First-principles data

Task: estimate the PBEsol result for GaPt2Zr2(100) (space group C2/c) (slab thickness = 17.7 Å).
Answer: surface energy per unit area 2.10 J/m²

Task: estimate the HSE06 result for the (101) surface of ScSnTe (space group P4/nmm) (11.1 Å film) (remark: doubtful: it includes the strain energy of another functional's geometry).
Answer: surface energy per unit area 0.62 J/m²

Task: estimate the r²SCAN result for CaHSbZn(11-20) (space group R-3m) (slab thickness = 4.3 Å).
Answer: surface energy per unit area 0.47 J/m²

Task: estimate the PBEsol result for In2O5Sn(001) (space group Cmcm) (slab thickness = 10.5 Å).
Answer: surface energy per unit area 1.08 J/m²

Task: estimate the HISS result for Fe2Pd5Pt2(100) (space group C2/m) (slab thickness = 8.2 Å) (remark: doubtful: it includes the strain energy of another functional's geometry).
Answer: surface energy per unit area 1.46 J/m²

Q: What does HSE06 give for AlInSrTe4(100) (space group P4/nbm) (slab thickness = 8.2 Å)?
A: The surface energy per unit area is 0.16 J/m².

Q: What does r²SCAN give for BeTe4Zn3(100) (space group I-42m) (slab thickness = 11.9 Å)?
A: The surface energy per unit area is 0.90 J/m².

Task: estimate the r²SCAN+rVV10 result for Al3CoTi4(010) (space group Cm) (slab thickness = 4.5 Å) (remark: doubtful: it includes the strain energy of another functional's geometry).
Answer: surface energy per unit area 1.96 J/m²